Calculated properties

gaseous Er(phen)(acac)3, from the crystal with space group P21/c, 4 formula units per primitive cell
functional: rev-vdW-DF2
net dipole moment: 6.18 D
average Er-O bond distance: 2.288 Å
average Er-N bond distance: 2.557 Å

low-cristobalite SiO2(101) carrying 4.9 single silanol (≡Si–OH) sites per nm², etch step (*O)3SiF + HBr(g) → (*O)2SiBrF + *OH (HBr breaking the Si-O back bond), A_cell = 1.63 nm²
functional: transition-state theory on HSE06-D3(BJ)//r²SCAN+rVV10 with a CCSD(T) cluster correction
remark: r2SCAN+rVV10 missed its lab check on barriers
log10 of the elementary-step rate per free surface site in s⁻¹ from the gas at p = 1 Torr and T = 25 °C: -20.6
log10 of the elementary-step rate per free surface site in s⁻¹ from the gas at p = 1 Torr and T = 250 °C: -10.9
log10 of the elementary-step rate per free surface site in s⁻¹ from the gas at p = 1 Torr and T = 600 °C: -5.6
log base 10 of the per-second reaction rate constant of the adsorbed species at 25 °C: -15.8
log base 10 of the per-second reaction rate constant of the adsorbed species at 250 °C: -3.9
log base 10 of the per-second reaction rate constant of the adsorbed species at 600 °C: 2.4

gas-phase dissociative ionization e⁻ + InMeCl2 → InCl2 + CH3⁺ + 2 e⁻
functional: ωB97M-V//ωB97X-D3(BJ)
remark: not checked against measurements
thermodynamic energy threshold E_thr at 0 K: 12.44 eV

the reaction CH3C(CH3)NC* → CH3C(CH2)NC* + H* on Ni/Si-terminated NiSi(111) precovered with 13.0 Si per nm², 1.16 nm² cell
functional: r²SCAN+rVV10//rev-vdW-DF2
remark: the same calculation in rev-vdW-DF2 missed its lab check on clean surfaces' barriers
E_a from the adsorbed reactant: 1.00 eV
difference in gas-referenced transition-state energy between the covered and clean surfaces (covered − clean): 0.38 eV